Within RPBE, the (20-25) twin boundary in WC-type WC (remark: not checked against measurements; a lower structure may exist; the work of separation may be too high; may not be converged) is found to have a work of separation of the interface of 5.64 J/m².

Within DFT-PBEsol, the Σ13 (320)[001] symmetric tilt grain boundary in CsCl-type IrAl (remark: not checked against measurements) is found to have a work of separation of the interface of 3.21 J/m².

the Σ25 (534)[11-2] symmetric tilt grain boundary in CsCl-type NiAl was studied in DFT-PBEsol (remark: not checked against measurements; the work of separation may be too high; may not be converged; the cut leaves faces that lie above the crystal's plain ones), where its work of separation of the interface equals 3.59 J/m².

Within DFT-PBEsol, the Σ89 (850)[001] symmetric tilt grain boundary in fcc Cu (remark: not checked against measurements) is found to have a work of separation of the interface of 3.08 J/m².

the Σ29 (423)[11-2] symmetric tilt grain boundary in fluorite CoSi2 was studied in RPBE (remark: not checked against measurements; may include another fault beside the boundary; a lower structure may exist), where its work of separation of the interface equals 2.19 J/m².

Within DFT-PBEsol, the Σ85 (760)[001] symmetric tilt grain boundary in fcc Al (remark: not checked against measurements; may depend on the cell's size) is found to have a work of separation of the interface of 2.06 J/m².

Within RPBE, the (21-34) twin boundary in WC-type TaN (remark: not checked against measurements; a lower structure may exist; the cut leaves faces that lie above the crystal's plain ones) is found to have a work of separation of the interface of 3.04 J/m².

Within DFT-PBEsol, the bcc Mo(110) / 7.1 F atoms per nm² / bcc Mo(110) junction (listed from the bottom up, close-packed rows parallel) (remark: the same calculation in r2SCAN missed its lab check; an idealized interface) is found to have a W$_{sep}$ at the weakest cut of 2.57 J/m².